* MgSn2O3 (Pmn21, No. 31): r2SCAN+D3(BJ) mean electron effective mass 0.41 electron masses
* selenium (Pnnm, No. 58): r2SCAN+D3(BJ) mean electron effective mass 0.43 electron masses